We ran PBEsol on a (11-20)-oriented surface of Rh-Cu-Al compound RhCu2Al3 (space group P-3m1) (film thickness 6.3 Å) and found that its density of states within about 0.2 eV of the Fermi level is 0.391 states/eV per atom.